Calculated properties

DFT (r2SCAN) predicts that La4Y26HgN30 (I4/mmm) has a volume of 15.5 Å³ per atom. DFT (PBEsol) gives Ti₆C₅O (P4/mmm, tetragonal) (face: (0 0 1)) a surface energy of the lowest termination of (001) of 1.57 J/m² and a work function of the lowest termination of (001) of 2.13 eV. r²SCAN+rVV10 gives Ac2CoGe (R3m) a barrier to sliding of 2.37 meV/Å² and a barrier to sliding, at the harder gap if there are two of 2.37 meV/Å². DFT (r2SCAN) predicts that tetragonal MoBaO₄ has a formation energy of -2.77 eV per atom. When it is measured, the formation enthalpy is -370 kcal/mol (298 K). DFT (r2SCAN) predicts that a neutral N vacancy in B14C12N13 (P-3) has a change of the net moment by a vacancy of 0.09 μB. DFT (r2SCAN) gives the (1 0 0) surface plane of Sn₃PdCa₂₄O₃₂ (Amm2, orthorhombic) a surface energy of 0.75 J/m². DFT (r2SCAN) predicts that Al₈Os₈Ru₈Ti₆CsAs₂ (P4/mmm, tetragonal) has a volume of 15.7 Å³ per atom. hybrid DFT (HSE06) predicts that Al₆Sr₄O₁₂Te sodalite has a calculated band gap of 3.76 eV.